First-principles data

HSE06 gives V2Ca3H4Si2O8 (No. 2) a calculated Eg (direct) of 3.31 eV. r2SCANh gives HfSc2MgTe6 (No. 162) a calculated Eg (direct) of 1.93 eV, a theoretical density of 5.79 g/cm³ and an E_compound − E_competing phases of 29 meV/atom. HSE06 predicts that Hf3Sn2O8 (Pc) has a calculated Eg (direct) of 3.29 eV and a calculated energy gap including spin-orbit interaction of 3.13 eV. r2SCAN predicts that FeN (F-43m) has a calculated Eg (direct) of 0.84 eV. HSE06 gives AlMg2CaSrLiN4 (No. 10) a calculated Eg (direct) of 3.42 eV. HSE06 gives W2TaNa10SbS16 (No. 82) a calculated Eg (direct) of 2.60 eV. HSE06 predicts that ReBe3O3N2H (No. 6) has a calculated Eg (direct) of 3.09 eV. r2SCAN predicts that SnCl2F2 (tin dichloride difluoride) (No. 88) has a calculated Eg (direct) of 3.02 eV.